Calculated properties

Bi2ScAlO6 [P4/mmm]
functional: DFT-PBEsol
volume per atom: 11.8 Å3/atom

AuLi2F3 [I4/mmm]
functional: DFT-PBEsol
D(E) averaged from about 0.2 eV below to about 0.2 eV above E<sub>F</sub>: 0.123 states/eV per atom